a free-standing (001) film of 6 cation layers cut from monoclinic (P21/c) ZrO2, with 1 HF taken up on each face per 27 Å² cell by r²SCAN+rVV10 (remark: not checked against measurements) -> σ$_{surf}$ along the 5.13 Å cell vector (tension-positive convention) 0.54 N/m, transverse surface stress (90° to the 5.13 Å cell axis, tensile > 0) 2.00 N/m, absolute in-plane shear surface stress parallel to the 5.13 Å cell edge 0.88 N/m